DFT results

transition-state theory on RPBE//r2SCAN+rVV10 predicts that the reaction GeH4(g) + H* → GeH3* + H2(g) (exchange with a surface group; the molecule's Ge atom gives one of its own H atoms to the leaving group, and takes the surface's) at a surface Si atom on hydrogen-terminated Si(001)-2×1 surface (2.36 nm² cell) (remark: not checked against measurements) has a lg(r/s⁻¹) per free surface site, gas → TS, 1 Torr, 400 °C of -11.4, a lg(r/s⁻¹) per free surface site, gas → TS, 1 Torr, 600 °C of -7.6, a lg(r/s⁻¹) per free surface site, gas → TS, 1 Torr, 800 °C of -5.2 and a lg(r/s⁻¹) per free surface site, gas → TS, 1 Torr, 1000 °C of -3.4.